compound, case, functional, remark, bond length of the newly formed Hf–F bond in the product state [Å], bond length of the newly formed O–H bond in the product state [Å]
chlorinated m-HfO₂(1̄11) with Cl coverages of 2.3 nm⁻² terminal and 6.9 nm⁻² bridging, "etch step *HfCl2 + *O + HF(g) + H2O(g) → *HfCl2-F + *O-H + H2O(g) (HF splitting its H-F bond over HfCl2 and O, with H2O as the proton's relay), at a site where one Hf atom starts bonded to O at 1.98, O at 2.03, O at 2.06, O at 2.17, O at 2.31, Cl at 2.42, Cl at 2.73 Å, 1.31 nm² cell", r2SCAN+rVV10, includes the strain of a crowded layer, 1.92, 1.03